{"formula": "Ag", "sg": "Fm-3m", "case": "dissolved Fe", "xc": "optB86b-vdW on r²SCAN geometries", "remark": "the same calculation in r2SCAN missed its lab check on differences between solutes", "equilibrium vacancy-mechanism diffusion activation energy Q, measured from its lowest-energy site [eV]": 1.72}
{"formula": "amorphous ternary oxide containing indium and gallium in a mole ratio of 3 to 1", "case": "O atom (bonded to 2 In and 2 Ga; 3.87 Å from the defect) at interstitial H (charge +1; as a hydroxyl; nearest metals Ga at 2.2 Å, In at 2.6 Å, In at 3.0 Å, Ga at 3.1 Å and In at 3.2 Å)", "xc": "HSE06 on r²SCAN geometries", "remark": "such values missed their lab check; a learned potential made the glass", "¹⁷O quadrupole coupling C_Q (eQV_zz/h) [MHz]": -2.34}
{"formula": "monoclinic HfO2", "sg": "P21/c", "case": "Sc on Hf's site next to W on Hf's site, charge 0, spin 1/2, about C1 symmetry, nucleus: O with 1 W at 1.92 Å and 2 Hf at 2.15 to 2.18 Å, 1.92 Å from the atom with the most spin", "xc": "r²SCAN on HSE06 geometries", "site spin magnetisation (Voronoi-cell integration) [electrons]": 0.032}
{"formula": "Si(100)-(2×1), with one Cl on each dimer atom", "case": "recoil ejection of SiCl from the surface, kick 25° from the outward normal at a random open azimuth to the group SiCl as a whole, which has 3 Si-Si bonds to the surface and whose Si lies 1.94 Å below the highest atom, 1.18 nm² cell at 0 K, one trajectory after a recoil of 9.442 eV", "xc": "r²SCAN molecular dynamics", "increase in potential energy at t = 145.93 fs [eV]": 7.11, "increase in potential energy at t = 179.79 fs [eV]": 7.11, "increase in potential energy at t = 214.77 fs [eV]": 7.52, "increase in potential energy at t = 253.08 fs [eV]": 6.85, "increase in potential energy at t = 292.35 fs [eV]": 7.59}
{"formula": "amorphous oxide with a metal composition of In:Ga:Zn = 1:3:2", "case": "O atom (neighbours Ga at 1.80 Å (which has 4 O), Zn at 1.94 Å (4 O), Zn at 1.98 Å (4 O)), defect-free, quenched sample 8, 1 eV broadening, energy scale calibrated to ZnO's measured peak", "xc": "r²SCAN with half a core hole", "remark": "such values missed their lab check; a learned potential made the glass", "O K-edge absorption onset at a cross section of 0.25 Mb [eV]": 532.26, "O K-edge XAS centroid (528–548 eV) [eV]": 538.86, "O K-edge XANES peak energy (peak 1 of 2) [eV]": 537.9, "position of the 2nd of 2 oxygen K-edge absorption peaks [eV]": 543.1}
{"formula": "aqueous species Y(C₆H₄O₇)(H₂O)₅⁻", "case": "dodecahedral, singlet, ligand bound by 1 alcohol O and 2 carboxyl O; ligand, in any protonation state: citrate", "xc": "B3LYP-D4/C-PCM with no outer waters", "highest harmonic frequency [cm⁻¹]": 3839}
{"formula": "MgZnO₂ (Pmc21) with 6.25% of the Zn sites occupied by Ta (1.3×10²¹ cm⁻³)", "case": "ordered alloy, periodic array of neutral dopants, at the undoped r2SCAN lattice, site symmetry m, no spin-orbit coupling", "xc": "r2SCAN", "remark": "not checked against measurements; another form is close in energy, and other methods may prefer it; its carriers are neither clearly free nor bound; the conduction band edge is ill-defined", "ΔE of the lowest split CBM level (doped minus undoped) [eV]": -0.620, "spectral weight of the lowest CBM-derived level [%]": 57, "ΔEC on doping, 2nd-lowest sublevel of the split edge [eV]": 0.755, "spectral weight of the second-lowest CBM-derived level [%]": 37}
{"formula": "polar o-phase (Pca21) Hf₀.₅Zr₀.₅O₂ (111) film with 6 layers of metal ions and vacuum on both sides", "case": "polar axis c, Hf and Zr in alternate planes, with 1 × (OH⁻ added on the positive face and H⁺ added on the negative face), doped with 2 N for O and 1 O vacancy per 45 Å² cell, dopants in the outermost cation layer at the polarization's positive face", "xc": "PBEsol on r²SCAN+rVV10 geometries", "remark": "not checked against measurements; includes a lasting rearrangement of the host; sensitive to the arrangement of H", "doping-induced shift of the vacuum level at the positive polar face relative to that at the negative polar face [eV]": -0.29}
{"formula": "wurtzite ZnO", "sg": "P6₃mc, No. 186", "case": "complex of Zn-site Cu and Zn-site Ga, charge +1, spin 1/2, about C1 symmetry, nucleus: Cu with 4 O at 1.91 to 2.20 Å, part of the defect and with the most spin", "xc": "PBEsol on HSE06 geometries", "remark": "not checked against measurements", "CQ(⁶³Cu) [MHz]": 80.1}
{"formula": "the aqueous reaction HCl + Sc(OH)2(NHScF2(H2O))(H2O) → Sc(OH)2(NH2)(H2O) + ScF2Cl(H2O)", "case": "undissociated molecules at 1 mol/L in pure water, no explicit solvent", "xc": "DLPNO-CCSD(T)/CBS//B3LYP-D4 plus ωB97M-V/SMD solvation", "remark": "checked against only a few measurements", "ΔrG(25 °C) [kJ mol⁻¹]": -109.0}
{"formula": "gaseous TiCl3(Me-amd)⁻", "case": "doublet, anion of: trichloro(N,N'-dimethylacetamidinato)titanium", "xc": "ωB97X-D3(BJ)", "net Hirshfeld charge on the Ti atom [e]": 0.30, "minimum Hirshfeld charge on a single Cl atom [e]": -0.38, "highest net charge on an individual chlorine atom from Hirshfeld population analysis [e]": -0.33, "Hirshfeld charge on the N,N'-dimethylacetamidinato ligand [e]": -0.25, "Hirshfeld ρs(Ti)": 0.90, "least positive Hirshfeld spin population of any chlorine atom": 0.00}
{"formula": "H/Si₀.₅Ge₀.₅(100)-(2×1) with two H per dimer, one on each atom", "case": "C atom (in C2H6Ga; bonded to 3 H and Ga; one of 2 alike) of the adsorbed product of the step Si-H* + GaMe3 → Si-GaMe2* + CH4, coverage 0.82 per nm²", "xc": "PBEsol ΔSCF on r²SCAN+rVV10 geometries", "remark": "its lab check passed, but had no case like this; one random arrangement of the alloy; the product may have lower forms", "C 1s BE (vs. E_vac of the adsorbate-free surface, one-point calibration to experiment) [eV]": 288.59}